Computed values

Crystal  Functional  Remark  Binding energy (at its deepest site, against the free atom, positive if bound) [eV]  Energy relative to an adatom on the pristine sheet (at its deepest site) [eV]
lone Hf atom on a substrate-free h-BN monolayer with a four-atom hole left by taking out one B and its three nearest neighbours  HSE06+rVV10 on r²SCAN+rVV10 geometries  the same calculation in r2SCAN+rVV10 missed its lab check  3.53  -2.75